{"compound": "rhombohedral Ta4MoSe9S", "space_group": "R3m", "method": "r²SCAN+rVV10", "volume [Å³ per atom]": 21.7}
{"compound": "rhombohedral Mg2Ni3Sb", "space_group": "R-3m", "method": "r2SCAN", "volume [Å³ per atom]": 14.9}
{"compound": "tetragonal Ra2NbVO6", "space_group": "I4/mmm", "method": "r²SCAN+U", "volume [Å³ per atom]": 13.8}
{"compound": "orthorhombic Ca3GaAs3", "space_group": "Cmce", "method": "r²SCAN+rVV10", "volume [Å³ per atom]": 24.9}
{"compound": "monoclinic La4Cu2In5", "space_group": "P2/m", "method": "r2SCAN", "volume [Å³ per atom]": 27.2}
{"compound": "hexagonal Sc3Pd2In3", "space_group": "P-62m", "method": "r2SCAN", "volume [Å³ per atom]": 20.3}
{"compound": "rhombohedral Na3CoIn3O8", "space_group": "R-3m", "method": "r²SCAN+U", "volume [Å³ per atom]": 12.5}
{"compound": "rhombohedral K4PaNp3O12", "space_group": "R-3", "method": "r²SCAN+U", "volume [Å³ per atom]": 16.1}